amorphous phase of InGaZnO4 (3 K/ps quench), O atom (bonded to 2 In and 1 Ga; 3.75 Å from the defect) at an O vacancy (charge 0; the missing O was bonded to 1 In, 1 Ga and 2 Zn; nearest metals Ga at 1.7 Å, Zn at 1.7 Å, In at 2.6 Å, Zn at 2.8 Å and Ga at 3.7 Å)
functional: r²SCAN
remark: such values missed their lab check; a learned potential made the glass; the sign means little, as η is near 1
quadrupole coupling C_Q of ¹⁷O: -2.98 MHz
field-gradient asymmetry η: 0.95